DFT results

Within GGA-PBEsol, F atom adsorption on the (111) surface of iridium (space group Fm3̄m, cubic) (vicinal (332) face without reconstruction, 12.5 Å terraces separated by close-packed B ledges (triangular microfacets), one fluorine atom per 8.1 Å of ledge, F sitting at the centre of the terrace and bonding to 2 of its Ir atoms) is found to have a height over the unrelaxed terrace surface, the lower of the 2 distinct values of 1.66 angstrom, an adsorbate height above the unrelaxed terrace (higher of 2 distinct values) of 1.68 angstrom, a d_min(F–Ir), lower of 2 distinct values of 2.19 angstrom and a d_min(F–Ir), higher of 2 distinct values of 2.20 angstrom. Cl atom adsorption on the (111) surface of aluminum (space group Fm3̄m, cubic) (vicinal (332) face without reconstruction, 13.1 Å terraces separated by close-packed B ledges (triangular microfacets), one chlorine atom per 8.5 Å of ledge, Cl sitting at the centre of the terrace and bonding to 1 of its Al atoms) was studied in GGA-PBEsol, where its perpendicular distance d⊥ above the bulk-terminated terrace equals 2.69 angstrom and its minimum Cl-Al distance equals 2.18 angstrom.